DFT results

| formula | space group | case | theory | remark | surface energy γ [J/m²] |
|---|---|---|---|---|---|
| rutile MoO2 | - | (100) surface, 4.7 Å film | LDA | doubtful: it includes the strain energy of another functional's geometry | 1.63 |
| TiNbO4 | Cmmm | (100) surface, 13.2 Å film | PET-OMat-S (machine-learned potential) | - | 0.50 |